Calculated properties

the gas-phase dissociative electron attachment e⁻ + SiMe2(OH) → SiMe(OH)⁻ + CH3 by B2GP-PLYP-D3(BJ)//ωB97X-D3(BJ) (remark: not checked against measurements) → thermochemical threshold Eth(0 K) 2.22 eV
the gas-phase dissociative electron attachment e⁻ + Sb(vinyl)Cl2 → Sb(vinyl)Cl⁻ + Cl by ωB97M-V//ωB97X-D3(BJ) (remark: not checked against measurements) → thermochemical threshold Eth(0 K) 1.75 eV
the gas-phase dissociative electron attachment e⁻ + SiS → Si + S⁻ by B2GP-PLYP-D3(BJ)//ωB97X-D3(BJ) (remark: not checked against measurements) → thermochemical threshold Eth(0 K) 4.18 eV
gas-phase ion-pair formation e⁻ + Rh(acac)(cod) → Rh(cod)⁺ + acac⁻ + e⁻, acac: acetylacetonato, cod: 1,5-cyclooctadiene by ωB97M-V//ωB97X-D3(BJ) (remark: not checked against measurements) → thermochemical threshold Eth(0 K) 7.52 eV
electron-induced cleavage of a free MoH(CO) molecule into neutral MoH, the CO⁺ fragment ion and 2 outgoing electrons by B2GP-PLYP-D3(BJ)//ωB97X-D3(BJ) (remark: not checked against measurements) → thermochemical threshold Eth(0 K) 14.95 eV
the gas-phase dissociative ionization e⁻ + SiH3(dmp) → SiH2(dmp) + H⁺ + 2 e⁻, dmp: 3-dimethylaminopropyl by r2SCAN-D4//ωB97X-D3(BJ) (remark: not checked against measurements) → thermochemical threshold Eth(0 K) 17.22 eV
the gas-phase dissociative ionization e⁻ + MoCp(CO)2 → MoCp(CO)⁺ + CO + 2 e⁻ by r2SCAN-D4//ωB97X-D3(BJ) (remark: not checked against measurements) → thermochemical threshold Eth(0 K) 8.83 eV
gas-phase ion-pair formation e⁻ + PH2(OiPr) → PH(OiPr)⁺ + H⁻ + e⁻ by B2GP-PLYP-D3(BJ)//ωB97X-D3(BJ) (remark: not checked against measurements) → thermochemical threshold Eth(0 K) 10.17 eV
gas-phase ion-pair formation e⁻ + Nb(O)Me3 → NbMe3⁺ + O⁻ + e⁻ by ωB97M-V//ωB97X-D3(BJ) (remark: not checked against measurements; unsure, as CCSD(T) disagrees) → thermochemical threshold Eth(0 K) 12.89 eV
the gas-phase ion-pair formation e⁻ + TeO2F2 → TeO2F⁺ (rearranged) + F⁻ + e⁻ by B2GP-PLYP-D3(BJ)//ωB97X-D3(BJ) (remark: not checked against measurements) → thermochemical threshold Eth(0 K) 10.05 eV
dissociative attachment of an electron to an isolated Cu(C3H5) molecule to give the allyl anion and atomic copper by CCSD(T)//ωB97X-D3(BJ) (remark: not checked against measurements) → thermochemical threshold Eth(0 K) 1.47 eV
the gas-phase dissociative electron attachment e⁻ + CoCl2(OH) → CoCl(OH)⁻ + Cl by ωB97M-V//ωB97X-D3(BJ) (remark: not checked against measurements) → thermochemical threshold Eth(0 K) -0.03 eV